Computed values

r²SCAN run on YCl₃, freestanding sheet finished: wavenumber of the lowest-lying optical phonon at the Brillouin zone centre (negative if imaginary) = 58.59 cm⁻¹
LDA run on YInN2 (space group P3m1) finished: second-order elastic constant C33 = 98.98 GPa, second-order elastic constant C44 = 47.96 GPa, νH = 0.367, speed of sound (longitudinal, polycrystalline) = 5.147 km s⁻¹, transverse sound velocity vt of the polycrystalline aggregate = 2.362 km s⁻¹, Debye temperature from elastic constants = 314.0 K
MACE-MPA-0 (machine-learned potential) run on Au7Cu (space group C2/m) finished: bulk modulus = 134 GPa
HSEsol run on KMnS2 (space group C2/c) finished: maximum site-projected spin moment = 2.082 Bohr magnetons
GGA-PBE run on BiNbSe4 (space group P-6m2), -1.2% biaxial strain in the (0001) plane finished: calculated energy gap = 0.00 eV
LDA run on monoclinic YGa₂N₃ (space group P2₁/m, #11) finished: mean atomic volume = 12.4 A^3/atom
GGA-PBE run on PbGeCSe (space group R3m), at 2 GPa finished: mean atomic volume = 24.2 A^3/atom
WC run on monoclinic Au₂Ag₃Pd₃In₂ (space group Pm, #6), ordered, space group Pm, 29% unlike pairs (remark: doubtful: it includes the strain energy of another functional's geometry) finished: E − E(Pm order, 67% unlike pairs) = 7.256 meV per atom
GGA-PBE run on trigonal TiNbVN₃ (space group P3m1, #156) finished: mean atomic volume = 9.8 A^3/atom
GGA-PBE run on NbMnCoAl (space group F-43m) finished: mean atomic volume = 13.1 A^3/atom
LDA run on orthorhombic Ti₂TaRh₆Pt₃ (space group Pmm2, #25) finished: near-Fermi-level density of states (DOS, window half-width ≈ 0.4 eV) = 0.575 states/eV per atom
PBE+U run on monoclinic Ca₂Fe₂O₅ (space group Cc, #9) finished: a = 15.81 Å, unit-cell parameter b = 5.669 Å, c-axis lattice parameter = 5.477 Å, ∠(a, c) of the conventional cell = 110.3 deg